DFT results

[transition-state theory on r2SCAN+rVV10] amorphous HfO2 with 6.7 OH per nm², reaction C4H10N* + H2O → BuNH2 + OH* at a full inhibitor layer of butylamine (bound by BuNH2 + OH* → C4H10N* + H2O; 4.2 per nm²), 1.19 nm² cell, gas at 10 Pa (remark: this method missed its lab check on layers' densities and losses; a higher saddle may lie on the way; a lower path may exist; an unconfirmed saddle; one patch of a glass that a learned potential made; with estimated vibrations): log₁₀ of the net reaction rate per surface site (s⁻¹) at 150 °C, side reactions ignored = 0.4, log₁₀ of the net reaction rate per surface site (s⁻¹) at 250 °C, side reactions ignored = 0.9, log₁₀ of the net reaction rate per surface site (s⁻¹) at 350 °C, side reactions ignored = 1.3, log₁₀ of the net reaction rate per surface site (s⁻¹) at 450 °C, side reactions ignored = 1.7
[detailed balance with unit sticking on rev-vdW-DF2] Al(C2H5)2I on the Al-terminated (001) surface of θ-phase CuAl2 (remark: this method missed its lab check on binding energies): log10 k_des(200 °C) in s⁻¹ = 1.6, log10 k_des(300 °C) in s⁻¹ = 4.4, log10 k_des(400 °C) in s⁻¹ = 6.3
[PBE0-D3(BJ) on r2SCAN+rVV10 geometries] amorphous SiCN:H dielectric whose H atomic fraction is 39% (represented by Si36N22C28H54), reaction Si-H + H2O → Si-OH + H2 of one molecule with one Si-H bond, at one 1.49 Å bond picked as typical, with the attacked Si bonded to 1 H and 3 C, and the leaving H to 1 Si (remark: barely checked against measurements; the glass is a bond-switching model; probably about 0.2 eV too low, to judge by coupled cluster on molecules): barrier height ΔE‡ relative to the infinitely separated molecule and glass = 1.51 eV, activation energy Ea from the lowest-energy pre-reaction state at the bond = 1.83 eV
[scalar-relativistic r2SCAN] free pair of neutral nickel and lanthanum atoms, lowest electronic state found, spin-unrestricted: S² expectation value at an internuclear distance of 1.3 Å = 0.78, S² expectation value at an internuclear distance of 1.4 Å = 0.79, S² expectation value at an internuclear distance of 1.5 Å = 0.80, S² expectation value at an internuclear distance of 1.6 Å = 0.79, S² expectation value at an internuclear distance of 1.8 Å = 0.78, S² expectation value at an internuclear distance of 2 Å = 0.76
[r2SCAN on r2SCAN+rVV10 geometries] clean Rh(111) surface, intact adsorbed EtCOOH, coverage 1.01 per nm²: WF after adsorption = 4.15 eV
[HSE06 ΔSCF on r2SCAN+rVV10 geometries] bare monoclinic-phase ZrO2 (-111) substrate, surface O atom (bonded to 3 Zr, and to C of the adsorbate; 0.4 Å below the adsorbate-free surface's top heavy atom) beside reacted hexafluorobutadiene (split into C4F4 (on O and Zr) and 2 × F (on Zr)), coverage 0.75 per nm² (remark: its lab check passed, but had no case like this; other products may be lower): O 1s core-level binding energy (CLBE, from the surface's pre-adsorption vacuum level, aligned to one measured peak) = 537.51 eV, O 1s binding energy shift relative to the substrate peak = 2.34 eV
[DFT-HSE06] Si2N2O (Cmc21), Ti on Si's site, in its lowest form at each charge (remark: the supercell may bias an open shell's anisotropy; not checked against measurements): thermodynamic transition level ε(0/-1) relative to the valence band maximum at a hydrostatic volumetric strain of -1.5% = 4.363 eV, thermodynamic transition level ε(0/-1) relative to the valence band maximum at a hydrostatic volumetric strain of +1.5% = 4.240 eV, (0/-1) charge transition level above the VBM at -2% biaxial strain in the (001) plane = 4.479 eV, (0/-1) charge transition level above the VBM at +2% biaxial strain in the (001) plane = 4.138 eV, (0/-1) charge transition level above the VBM at -1% strain under uniaxial stress along [100] = 4.355 eV, (0/-1) charge transition level above the VBM at +1% strain under uniaxial stress along [100] = 4.241 eV
[optB88-vdW//rev-vdW-DF2] Ta(C2H5)Cl4* → Ta(C2H4)Cl4* + H* on the Al-terminated Al3Ta(110) surface (remark: the same calculation in rev-vdW-DF2 missed its lab check; the barrier may be too low, as DFT didn't follow the whole path): transition-state energy relative to the adsorbed reactant = 0.63 eV
[HSE06 on r2SCAN geometries] amorphous Ga2O3 (a-Ga2O3), Ga atom (bonded to 5 O; 3.87 Å from the defect) at interstitial H (charge -1; as a hydroxyl; nearest metals Ga at 2.6 Å, Ga at 2.6 Å, Ga at 2.8 Å, Ga at 2.9 Å and Ga at 3.1 Å) (remark: such values missed their lab check; a learned potential made the glass; metals trap two of the electrons, and in HSE06 such forms are almost never as stable as charge +1; includes a lasting rearrangement of the glass): C_Q(⁷¹Ga) = 8.6 MHz
[r2SCAN+rVV10//rev-vdW-DF2] CH3CC* → CH2CC* + H* on the Si-terminated NbSi2(10-12) surface (remark: the same calculation in rev-vdW-DF2 missed its lab check): transition-state energy relative to the adsorbed reactant = 1.22 eV
[BEEF-vdW on rescaled rev-vdW-DF2 geometries] B in place of one Ir atom 4.6 Å below the stepped Ir(211) surface, B relaxes off the site (remark: the same calculation in rev-vdW-DF2 missed its lab check on pure metals): formation energy of substitutional B at the Ir site relative to BH3(g) − 3/2 H2(g) and Ir(s) = 0.72 eV
[HSE06-D3(BJ)//r2SCAN+rVV10] clean Ge(001)-2×1, reaction As (second layer) + Ge (top layer) → As (top layer) + Ge (second layer) (direct exchange between the top two layers; the two bonded atoms swap places directly, with no adatom or vacancy to help), 2.56 nm² cell (remark: not checked against measurements; its electronic state is in doubt): reaction barrier = 1.42 eV, activation energy of the reverse reaction = 1.90 eV
[RPBE//rev-vdW-DF2] MoCl* on Cl-precovered Mo(110), 7.1 Cl nm⁻², 1.12 nm² cell (remark: the same calculation in rev-vdW-DF2 missed its lab check on clean surfaces): ΔEf (vs. Mo(s), HCl(g), H2(g)) = 0.73 eV, adsorption energy penalty vs. the clean surface (positive = weaker binding) = 1.17 eV
[r2SCAN with half a core hole] amorphous InGaZnO4 of low density (5.53 g/cm³), O atom (neighbours Ga at 1.90 Å (which has 4 O), Ga at 1.94 Å (5 O), Zn at 1.99 Å (4 O), In at 2.24 Å (6 O)), defect-free, quenched sample 1, 1 eV broadening, energy scale calibrated to ZnO's measured peak (remark: not checked against measurements; a learned potential made the glass): absolute height of the 1st of 2 peaks in the oxygen K-edge absorption spectrum = 0.68 Mb, maximum cross-section σ_max of O K-edge absorption peak 2 of 2 = 1.24 Mb
[PBE0-D3(BJ)] gas-phase reaction Al(CH3CH(CH3)O)(C2H5)2 → AlH(CH3CH(CH3)O)(C2H5) + C2H4 (remark: the same calculation in ωB97M-V missed its lab check): molar reaction enthalpy at 298 K = 134.3 kJ/mol, entropy change on reaction at a temperature of 298 K and a pressure of 1 bar = 148 J/(mol K)
[r2SCAN+rVV10] Ru(0001) surface covered by a quarter monolayer of oxygen on hcp sites in a (2×2) pattern, reaction Ru(EtCp)2 → C14H17Ru* + H* (by C-H scission, with the H going to the surface's O; Ru(EtCp)2 = bis(ethylcyclopentadienyl)ruthenium), 1.01 nm² cell (remark: this method missed its lab check on barriers; a higher saddle may lie on the way; crowded by its periodic images; the saddle covers only part of the step): Ea from the adsorbed state = 0.69 eV
[ωB97X-D3(BJ)] gas-phase oxidative addition Ru(Me-amd)2(CO) + NH3 → RuH(Me-amd)2(NH2)(CO), Me-amd: N,N'-dimethylacetamidinate: Hirshfeld atomic charge on ruthenium in reactant 1 = 0.47 e, second reactant's reacting N–H bond length = 1.01 Å, Mayer bond order of the reacting N-H bond in the second reactant = 1.00, q(N) (Hirshfeld, second reactant) = -0.33 e
[PBE0-D3(BJ)/SMD//B3LYP-D4] splitting of the silicon–fluorine bond of Si(SiH3)3–F (a cluster mimicking silicon etched with a halogen) by OH⁻ in water, 2 further explicit waters, etchant at 1 mol/L, associative path (remark: this method missed its lab check; the change with temperature is unreliable; rough, as its top isn't a saddle): log10 of the Eyring rate constant per bond (s⁻¹) at 80 °C and 1 M etchant = 6.1
[LAK on r2SCAN geometries] a-InGaZnO (In:Ga:Zn = 3:1:1), Ga atom (bonded to 4 O; to 5 O without the defect; 2.96 Å from the defect) at interstitial H (charge +1; as a hydroxyl; nearest metals Ga at 2.4 Å, Zn at 2.7 Å, Zn at 2.8 Å, Zn at 2.9 Å and Ga at 3.0 Å) (remark: such values missed their lab check; a learned potential made the glass): C_Q(⁷¹Ga) = 25.5 MHz
[PBEsol ΔSCF on r2SCAN+rVV10 geometries] bare RuAl(110), C atom (in C12H13Ru; bonded to H and 2 C, and to Ru of the surface; one of 2 alike) of reacted (benzene)(1,3-cyclohexadiene)ruthenium (split into C12H13Ru (on Al and Ru) and H (on Ru)), coverage 1.00 per nm² (remark: not checked against measurements; other products may be lower): core-level C 1s binding-energy shift (relative to C bonded to H, 2 C and Ru in gaseous Ru(C6H6)(chd), 1.42, 1.42 and 2.21 Å from its heavy neighbours, after adding the adsorbate-free surface's work function) = -1.30 eV
[HSE06 on r2SCAN geometries] amorphous In-Ga-Zn oxide (In:Ga:Zn = 1:3:6), Zn atom (neighbours O at 1.92, 1.97 and 1.99 Å; H at 1.79 Å; nearest metal Zn at 2.88 Å; 1.79 Å from the defect) at an O vacancy holding one H (charge +1; as H on metal; the missing O was bonded to 1 In and 2 Zn; nearest metals Zn at 1.9 Å, In at 2.1 Å, Zn at 2.4 Å, Zn at 3.0 Å and Zn at 3.0 Å) (remark: such values missed their lab check; a learned potential made the glass): C_Q(⁶⁷Zn) = 21.8 MHz, electric field gradient asymmetry parameter = 0.76
[DFT-r2SCAN] ordered Hf0.5Zr0.5O2 (Pc), Pt-on-Hf substitution, polar orthorhombic phase, Hf and Zr in alternate (001) planes, charge -2 (remark: such values missed their lab check, which had only other elements): initial-state chemical shift of the zirconium 3d binding energy, referenced to the perfect lattice, for the atom with the higher value of 2 distinct kinds lying 4.1 Å from the centre of the defect = -0.44 eV, initial-state Zr 3d core-level binding energy shift relative to the pristine crystal for an atom 4.3 Å from the defect center = -0.59 eV
[LAK on r2SCAN geometries] a-InGaZnO (In:Ga:Zn = 10:1:1), O atom (bonded to 4 In; 3.05 Å from the defect) at interstitial H (charge -1; as a hydroxyl; nearest metals In at 2.4 Å, In at 2.5 Å, In at 2.6 Å, In at 2.9 Å and In at 3.1 Å) (remark: such values missed their lab check; a learned potential made the glass; it may ionize in a larger cell; metals trap two of the electrons, and in HSE06 such forms are almost never as stable as charge +1; the sign means little, as η is near 1): ¹⁷O quadrupolar coupling constant C_Q = 1.20 MHz
[PBE0-D3(BJ)/SMD//B3LYP-D4] wet chemical oxidation of the Ge-Si bond in SiGe (cluster model Ge(SiH3)(OH)2-SiH3) by HO2⁻ in water, 3 further explicit waters, etchant at 1 mol/L, multistep oxidation (remark: this method missed its lab check): Gibbs energy of the fourth transition state relative to the separated reactants (Ge-O forms and O-O breaks, 25 °C) = 27.6 kJ/mol, relative free energy of the product complex (PC) at 25 °C, with the sum of the isolated reactants set to zero = -444.0 kJ/mol
[RPBE//r2SCAN+rVV10] Cl/Si(001)-(2×1), reaction H2(g) + Cl* → H* + HCl(g) (exchange with a surface group; the two bonds swap partners) at a surface Ge atom next to Si, 2.36 nm² cell (remark: not checked against measurements): adsorption energy before reaction (negative if bound) = 0.01 eV
[B2GP-PLYP-D3(BJ)//ωB97X-D3(BJ)] gaseous SiF2(NHMe), name: difluoro(methylamido)silicon (remark: not checked against measurements): vertical ionisation energy (VIE) = 8.51 eV, adiabatic IP = 7.24 eV, vertical electron affinity = 0.78 eV, EA (adiabatic) = 1.61 eV, vertical detachment energy of the anion = 2.47 eV
[r2SCAN-D4//ωB97X-D3(BJ)] gas-phase dissociative electron attachment e⁻ + IrCp(CO)(PH3) → Ir(CO)(PH3) + Cp⁻ (remark: not checked against measurements): reaction threshold energy from thermochemistry at 0 K = 2.14 eV
[HISS] regular In-O bond near the a-Al2O3/a-In3GaZn2O8 interface, 3.3 Å into the amorphous In3GaZn2O8 from interface 2, total charge 0, reaction: In-O + H2O → In-OH + H-O (remark: one path at one site in one model; an end point may not be fully relaxed; not checked against measurements): activation energy of the forward reaction = 0.44 eV, reverse reaction barrier = 0.92 eV, energy difference between final and initial states, E_f − Ei = -0.48 eV
[transition-state theory on rev-vdW-DF2//r2SCAN+rVV10 (no better than guessing on published processes)] bare W(110) versus amorphous Ta2O5 with 4.7 OH per nm², initial uptake of tetrakis(dimethylamido)hafnium after the inhibitor aniline (100 Pa; a full layer wherever it stays), precursor at 10 Pa (remark: this method missed its lab check on sticking probabilities; first steps on ideal surfaces, not a film's selectivity; one patch of a glass that a learned potential made; the slab has a lower form; this approach missed its lab check on selectivity; uptake on Ta2O5 is rough; uptake on W(110) is rough): lg of the substrate-to-substrate uptake rate ratio, W(110) divided by Ta2O5, T = 150 °C = 19.2, lg of the substrate-to-substrate uptake rate ratio, W(110) divided by Ta2O5, T = 250 °C = 15.5, lg of the substrate-to-substrate uptake rate ratio, W(110) divided by Ta2O5, T = 350 °C = 13.1
[scalar-relativistic MP2] free pair of neutral bromine and lanthanum atoms, lowest electronic state found, relative to the separate atoms (remark: not checked against measurements; less sure, as one determinant describes the pair poorly): energy relative to the separated atoms at R = 1.4 Å = 54.20 eV
[scalar-relativistic r2SCAN] free pair of neutral barium and thallium atoms, lowest electronic state found: energy gap between the two lowest electronic configurations found at 0.8 Å = 0.03 eV, energy gap between the two lowest electronic configurations found at 0.9 Å = 0.11 eV, energy gap between the two lowest electronic configurations found at 1 Å = 0.12 eV, energy gap between the two lowest electronic configurations found at 1.1 Å = 0.50 eV, energy gap between the two lowest electronic configurations found at 1.2 Å = 0.81 eV, energy gap between the two lowest electronic configurations found at 1.3 Å = 0.91 eV
[HSE06-D3(BJ)//r2SCAN+rVV10] a-Al2O3 (7.2 OH/nm²), reaction [C2H3O2]* + AlMe3 → Me* + [C2H3O2]AlMe2* (AlMe3 = trimethylaluminium) at a full inhibitor layer of acetic acid (bound by AcOH + OH* → C2H3O2* + H2O; 5.4 per nm²), 1.11 nm² cell (remark: not checked against measurements; one patch of a glass that a learned potential made; the reference layer relaxed to a lower form; the slab has a lower form): final-state energy with products adsorbed, relative to reactants at infinite separation = 0.28 eV